Simulation summary

We ran LDA on the (100) surface of Sr2CoPtO6 [I4/m] (7.9 Å film) and found that its magnetization M is 0.3 μB per atom. When the CoWZrSi2(100) surface [I-4m2, no. 119] (3.7 Å film) is calculated with HSE06, the magnetization M is 0.2 μB per atom. We ran HSE06 on the (110) surface of K2PuCl6 [C2/m] (11.7 Å film) and found that its magnetization M is 0.4 μB per atom. We ran HSE06 on Pd2CoTi3 [P4/mmm, no. 123] and found that its magnetization M is 0.5 μB per atom. When the (100) surface of FeCoSn4 [I422] (9.5 Å film) is calculated with GGA-PBEsol, the magnetization M is 0.3 μB per atom. When a nanosheet of PtVSe3Te [Pm, no. 6] (2 layers) is calculated with rVV10, the magnetization M is 0.2 μB per atom. We ran HSEsol on the VZnO3(010) surface [Cmcm, no. 63] (20.3 Å film) and found that its magnetization M is 0.2 μB per atom. We ran BLYP on Pd5Mn [C2/m, no. 12] (remark: not the ground state) and found that its magnetization M is 0.8 μB per atom. When AuCu3Ni2Pt6Co4 [P1, no. 1] is calculated with HSE06, the magnetization M is 0.7 μB per atom. We ran r2SCAN+rVV10 on a nanosheet of NiMg2Br6 [C2/m, no. 12] (2 layers) and found that its magnetization M is 0.2 μB per atom. When the Co3Ru(11-20) surface [P-6m2, no. 187] (5.1 Å film) is calculated with GGA-PBEsol, the magnetization M is 1.3 μB per atom. We ran MS0 on Fe7Co [I4/mmm] and found that its magnetization M is 2.4 μB per atom. We ran GGA-PBEsol on NiCo3Cr12Nb4Ta4 [C2/m, no. 12] and found that its magnetization M is 0.1 μB per atom. We ran HSE06 on the (100) surface of EuC2 [I4/mmm] (3.8 Å film) and found that its magnetization M is 2.3 μB per atom. We ran AM05 on rock-salt CoO [Fm-3m] and found that its magnetization M is 1.4 μB per atom. We ran r2SCAN+D3(BJ)-ATM on the OsRb2F6(111) surface [Fm-3m, no. 225] (14.9 Å film) and found that its magnetization M is 0.2 μB per atom. We ran HSE06 on Co2NbMg [Fm-3m, no. 225] and found that its magnetization M is 0.6 μB per atom. When AlCuCoRu [F-43m, no. 216] is calculated with HISS, the magnetization M is 0.5 μB per atom. We ran GGA-PBEsol on the Ni2Rh7(0001) surface [P-31m, no. 162] (12.8 Å film) and found that its magnetization M is 0.3 μB per atom. We ran TASK on Pd3Au4FeMn [Cm, no. 8] and found that its magnetization M is 0.9 μB per atom. We ran r²SCAN on the Al5FeRu4(110) surface [P4/mmm, no. 123] (8.4 Å film) and found that its magnetization M is 0.4 μB per atom. We ran LDA on Co2Ag [P-3m1] and found that its magnetization M is 1.1 μB per atom. When Co3Cu [R-3m] is calculated with r2SCAN+rVV10, the magnetization M is 1.4 μB per atom. We ran GGA-PBEsol on SnMnSr3O7 [I4mm, no. 107] (remark: not the ground state) and found that its magnetization M is 0.2 μB per atom.